DFT results

alpha-aluminium oxide [R3̄c, No. 167], Fe interstitial, charge +1, spin 3/2, about Ci symmetry, nucleus: O with 4 Al at 1.88 to 2.04 Å and 1 Fe at 2.08 Å, 2.08 Å from the atom with the most spin, mean of 2 alike / r2SCAN on HSE06 geometries / ¹⁷O CQ: 1.71 MHz / atomic spin population (Voronoi partitioning): 0.041 electrons
otherwise unpassivated Si(001)-(2×1), reaction SiH2* → SiH* + H* (decomposition of an adsorbed fragment; the group's H moves to a surface Si atom that is two bonds from its site) bridging the two atoms of one dimer (Si and Si), 2.36 nm² surface cell / rev-vdW-DF2//r2SCAN+rVV10 (remark: r2SCAN+rVV10 missed its lab check on barriers; the path was followed in a higher electronic state) / Ea: 1.02 eV / barrier for the reverse reaction: 0.85 eV
single water molecule incorporated molecularly or as two hydroxyl groups in amorphous indium gallium zinc oxide (In:Ga:Zn = 1:3:6), at a site beside a void where it rests at charge 0 as two hydroxyls, with O bonded to Zn at 1.95 Å, Zn at 1.99 Å, Ga at 2.29 Å, and O bonded to Zn at 1.95 Å, Zn at 2.02 Å / HSE06 (relaxed in HSE06) (remark: a learned potential made the glass; not checked against measurements, and a related check on crystals missed; one site in one model) / energy difference ΔE (two hydroxyls minus intact molecule): -0.02 eV
H interstitial defect in a low-density amorphous InGaZnO₄ network (5.53 g cm⁻³), N = 168 atoms, sample 1 / HISS (remark: a learned potential made the glass; the activation energy is too high, to judge by measurements; the highest saddle's energy is only estimated) / Em (long-range, from the deepest site), q = +1: 1.25 eV
Al₀.₇₅Sc₀.₂₅N in the zinc blende structure with beryllium occupying 6.25% of the cation sites and compensating vacancies at 2.08% of the nitrogen sites, fully relaxed, single Al₃₃Sc₁₂Be₃N₄₇ SQS / r2SCAN (remark: not checked against measurements) / total energy difference with respect to the wurtzite phase: 95.8 meV per formula unit
pristine (001) facet of C54-type TiSi₂, surface Si atom (bonded to Si and 2 Ti, and to F and Mo of the adsorbate; 0.6 Å above the adsorbate-free surface's top heavy atom) beside intact adsorbed MoF6, 0.64 nm⁻² coverage / PBEsol ΔSCF on r2SCAN+rVV10 geometries (remark: its lab check passed, but had no case like this; the thin slab distorts; the surface is metastable, as it has a lower form; partly dissociated, with a bond stretched by over 18%; at best metastable, as a reacted form is lower; a bond of the surface opens) / Si 2p3/2 BE (vs. EF, one-point calibration to experiment): 100.00 eV / Si 2p3/2 binding energy shift relative to the substrate peak: 0.85 eV
amorphous SiO₂ with 4.1 OH/nm², band of the rock of CH3 bonded to N (mixed with the antisymmetric N-C stretch of CH3 bonded to N; the 4th highest in wavenumber of 4 such; one mode per cell) at the reacting site after the step O-H* + O-Hf(C5H5)(NMe2)2* → (O)2Hf(C5H5)(NMe2)* + HNMe2 (earlier: HfCp(NMe2)3 binds at O-H and loses NMe2 as HNMe2), cell area 1.5 nm² / PBEsol (remark: not checked against measurements; one small patch, and a learned potential made the glass; the product may have lower forms; rough, from few k-points) / integrated IR absorption intensity per cell, summed over both in-plane polarisations: 7.4 km/mol
the reaction SiBrN(CH3)2* → N(CH3)2* + SiBr* on Si-terminated tetragonal MoSi2(112) / r2SCAN+rVV10//rev-vdW-DF2 (remark: the same calculation in rev-vdW-DF2 missed its lab check) / reaction barrier measured from the adsorbed reactant: 0.13 eV
zinc-blende GaSb [F-43m], interstitial B / r2SCAN+rVV10 / Bader charge on B for defect charge state q = -1: -0.64 e
polar dissociation of an isolated IrCl₂Br₂ molecule to IrClBr₂⁺ and Cl⁻ by electron impact / PBE0-D3(BJ)//ωB97X-D3(BJ) (remark: not checked against measurements; a ground state's spin is unsure) / reaction threshold energy from thermochemistry at 0 K: 7.94 eV
intermediate formed when Al(CH₃)₂Cl undergoes gas-phase ligand exchange with AlI₃ to yield Al(CH₃)₂I and AlClI₂, singlet, both breaking and forming bonds present / PBE0-D3(BJ)//ωB97X-D3(BJ) (remark: not checked against measurements) / enthalpy minus the summed enthalpies of the isolated reactants, all at 298 K: -124.9 kJ/mol
Al(C₂H₅)₂(CH₃)* → Al(C₂H₅)(CH₃)* + C₂H₅* on Al-terminated Al₃Ta(110) / RPBE//rev-vdW-DF2 (remark: this method puts whole depositions too far uphill) / ΔE of reaction with adsorbates at infinite separation: -0.12 eV